Calculated properties

## titanium tantalum cobalt germanide (Ti₃TaCo₄Ge₄) (space group Pmm2)
DFT-PBEsol results
volume: 13.4 Å³/atom

## barium aluminum oxide (Ba₇Al₃O₂) (space group Cmmm)
DFT-PBEsol results
density: 4.808 g/cm³
mean distance to the nearest neighbour: 2.851 Å
lattice constant a: 5.244 Å
lattice constant b: 25.95 Å
lattice constant c: 5.453 Å
mean distance from the Al site to its 12 nearest neighbours: 3.717 Å

## CHP5O3 (space group Cc)
DFT (LDA) results
formation energy: -0.72 eV/atom

## WNbCN (space group P3m1)
DFT (r2SCAN) results
formation energy: -0.42 eV/atom

## InGa3BP5 (space group R3m), -1.5% biaxial strain in the (11-20) plane
GW (G0W0 from r2SCAN) results
computed smallest direct gap: 0.819 eV

## Cs3Cu2I (space group P4/mmm), on the lattice of Cs3Au2I
DFT (r2SCAN) results
mean distance to the nearest neighbour: 3.780 Å
mean distance from the Cu site to its 14 nearest neighbours: 4.026 Å

## Hf-Pt-Cu-In compound HfPtCuIn (space group F4̄3m)
mBEEF results
density of states within about 0.4 eV of the Fermi level: 0.345 states/eV per atom

## NbZrSi₂P₂ (space group P4mm)
PET-OMAD-S (machine-learned potential) results
lowest optical phonon at the zone centre (negative if imaginary): 124.4 cm⁻¹

## calcium iridium cadmium silicide (Ca₂Ir₄CdSi₃) (space group P4̄m2)
N12-SX results
density of states within about 0.2 eV of the Fermi level: 0.233 states/eV per atom

## Ti-Rh-Cu-Sn compound TiRhCuSn (space group F4̄3m)
hybrid DFT (HSE06) results
computed smallest direct gap: 1.534 eV

## Sc-Zr-Ti-Co compound Sc₂ZrTiCo₄ (space group P4/mmm), under biaxial strain of +1.2% in the (100) plane
DFT-PBEsol results
computed band gap: 0.00 eV

## barium scandium tantalum oxide (Ba₂ScTaO₆) (space group Pmm2)
MACE-MPA-0+D3(BJ) (machine-learned potential) results
volume: 14.3 Å³/atom

## Rb2I3Br (space group C2/m)
DD-RSH-CAM results
computed smallest direct gap: 4.396 eV

## Y₂Si₂S₇ (space group C2/m)
MACE-MPA-0 (machine-learned potential) results
bulk modulus: 54 GPa

## HfBa₂GeO₆ (space group P4/mmm)
DFT (r2SCAN) results
hole mass (harmonic mean over directions): 1.419 m_e
median energy of the optical transitions: 9.831 eV

## Au-Cu compound Au₂Cu₃ (space group I4/mmm)
BEEF-vdW results
density of states within about 0.2 eV of the Fermi level: 0.294 states/eV per atom

## Ti-Nb-Ni-Zn compound TiNbNi₂Zn₂ (space group P3̄m1)
DFT (r2SCAN) results
volume: 13.4 Å³/atom

## yttrium silver selenide (Y₅AgSe₈) (space group I4̄)
N12 results
median energy of the optical transitions: 3.964 eV

## AlCr₃ZnMnSe₈ (space group R3m)
DFT (r2SCAN) results
largest spin moment on one atom: 4.318 μB

## In-Pd-Sn-Pb compound In₄Pd₆SnPb (space group C2/m), under biaxial strain of +1% in the (100) plane
DFT-PBEsol results
volume: 17.9 Å³/atom

## CuSiF₆ (space group P1̄)
WC results
net magnetic moment: 0.12 μB/atom

## Ca7In3O2 (space group Cmmm)
mBEEF results
density of states within about 0.4 eV of the Fermi level: 0.298 states/eV per atom

## Bi7SbS12 (space group Pm)
HSE12 results
computed band gap: 2.17 eV

## lithium mercury gallium telluride (LiHg₂GaTe₄) (space group I4̄)
MACE-MPA-0 (machine-learned potential) results
formation energy: -0.41 eV/atom